Task: estimate the r2SCAN result for Hf solute atom at the Σ3 (112) symmetric tilt grain boundary about [1-10] in fcc Rh (one impurity atom per 0.71 nm²) (remark: not checked against measurements).
Answer: free-surface segregation energy, ΔE_seg^FS, relative to substitutional solute in bulk Rh, for the lowest-energy site on either fracture surface (negative = segregation favored) -0.31 eV

Task: estimate the r2SCAN result for cobalt at the coincidence-lattice interface between the (111) face of Rh and the (001) face of TiN (1.00 nm² of interface per solute atom, surface cell ratio 16:11, relative rotation 4.3°, residual TiN strain 2.4% / -0.8%) (remark: not checked against measurements; an idealized interface, with no sites tried inside the TiN; the host has moments that may be an artifact).
Answer: surface segregation energy E_seg^surf relative to substitution in bulk Rh, solute on the Rh fracture surface (negative if bound) -0.24 eV